## YIr2Si in I4_1/amd, No. 141
r²SCAN results
permittivity at 633 nm (ε1): 2.7
permittivity at 633 nm (ε2): 23